{"compound": "Al4TeSeS2", "space_group": "P3m1", "system": "on the lattice of Ga4TeSeS2", "method": "PBE+D3(BJ)", "mean NN distance [angstrom]": 2.447, "Al-site bond length averaged over the 4 nearest neighbours [angstrom]": 2.478}
{"compound": "ordered Si0.5Ge0.5", "space_group": "Pmna", "system": "+3% shear strain between [100] and [010]", "method": "DFT-PBE", "mean NN distance [angstrom]": 2.404, "smallest first-neighbour distance of germanium [angstrom]": 2.432, "d_max from Ge to its first coordination shell [angstrom]": 2.484}